Simulation summary

r2SCAN predicts that rhombohedral Na4TlCe3S8 (sodium thallium cerium sulfide) [R-3m, No. 166] has a Vzz at the Tl nucleus of 3.02 ×10²¹ V/m² and a thallium electric field gradient (EFG) asymmetry parameter of 0.00.
r2SCAN predicts that hexagonal CaIn2P2 (calcium indium phosphide) [P63/mmc, No. 194] has a Vzz at the Ca nucleus of 0.44 ×10²¹ V/m², a calcium electric field gradient (EFG) asymmetry parameter of 0.00, a magnitude of e²qQ/h at the Ca site of 0.434 MHz, a highest Ca NQR frequency of 0.093 MHz, a Vzz at the In nucleus of -10.3 ×10²¹ V/m² and an indium electric field gradient (EFG) asymmetry parameter of 0.00.
r2SCAN predicts that tetragonal Co-Ru-Ga compound CoRu4Ga5 [P4/mmm, No. 123] has a Vzz at the Co nucleus of -3.38 ×10²¹ V/m², a cobalt electric field gradient (EFG) asymmetry parameter of 0.58, a magnitude of e²qQ/h at the Co site of 34.4 MHz and a highest Co NQR frequency of 7.10 MHz.
r2SCAN gives hexagonal CrV4S8 (chromium vanadium sulfide) [P63/mmc, No. 194] a Vzz at the Cr nucleus of -1.52 ×10²¹ V/m², a chromium electric field gradient (EFG) asymmetry parameter of 0.01, a magnitude of e²qQ/h at the Cr site of 5.51 MHz and a highest Cr NQR frequency of 2.76 MHz.